{"compound": "gallium zinc oxide (amorphous, 5 Ga per 1 Zn)", "system": "O atom (bonded to 3 Ga; 3.57 Å from the defect) at an O vacancy (charge 0; the missing O was bonded to 1 Ga and 2 Zn; nearest metals Ga at 1.5 Å, Zn at 1.6 Å, Zn at 2.5 Å, Ga at 3.2 Å and Ga at 3.5 Å)", "method": "DFT-r2SCAN", "remark": "such values missed their lab check; a learned potential made the glass", "C_Q(¹⁷O) [MHz]": 5.56, "EFG asymmetry parameter η": 0.50}